Computed values

[rev-vdW-DF2] solid Ga(hfac)3, molecular crystal, SG P21/c, 4 f.u./primitive cell, hypothetical packing modeled on the Cr analog (remark: this method missed its lab check on differences between like compounds; probably too high, as the crystal has no thermal expansion or disorder; a very soft mode may overstate the entropy and pressure): ΔS_subl (T = 298 K, P = 1 bar) = 319 J/(mol K)
[rev-vdW-DF2] the sublimation Ti2(C6H18N4Si)2(NMe2)4(s) → Ti2(C6H18N4Si)2(NMe2)4(g) (C6H18N4Si has SMILES CN(C)[Si]([N-2])(N(C)C)N(C)C), molecular crystal, space group P-1, 1 formula unit per primitive cell (remark: this method missed its lab check on differences between like compounds; probably too high, as the crystal has no thermal expansion or disorder): ΔS_subl (T = 298 K, P = 1 bar) = 287 J/(mol K)
[rev-vdW-DF2] sublimation Ga2(dmae)2Cl4(s) → Ga2(dmae)2Cl4(g), 2 formula units per primitive cell of the P21/c molecular crystal (remark: this method missed its lab check on differences between like compounds; probably too high, as the crystal has no thermal expansion or disorder): ΔS_subl (T = 298 K, P = 1 bar) = 219 J/(mol K)
[rev-vdW-DF2] sublimation of 2 ZrCl4(s) to Zr2Cl8(g), chain-like P2/c structure with a 2-formula-unit primitive cell (remark: this method missed its lab check on differences between like compounds; probably too high, as the crystal has no thermal expansion or disorder): ΔS_subl (T = 298 K, P = 1 bar) = 257 J/(mol K)
[rev-vdW-DF2] W(C2HF6P)(CO)5(s) (C2HF6P = FC(F)(F)PC(F)(F)F in SMILES notation), 2 formula units per primitive cell of the P-1 molecular crystal (remark: this method missed its lab check on differences between like compounds; probably too high, as the crystal has no thermal expansion or disorder; a very soft mode may overstate the entropy and pressure): ΔS_subl (T = 298 K, P = 1 bar) = 249 J/(mol K)